With DFT-r2SCAN, we obtain for CaLaCu2Pb2 (space group P-3m1) an enthalpy of formation of -0.45 eV per atom.